Li2Ba2TeO6 (R-3m) | r²SCAN | O 2p orbital occupancy per atom 5.3 | barycentre of the filled part of the O 2p band referenced to the valence band edge E_v -1.82 eV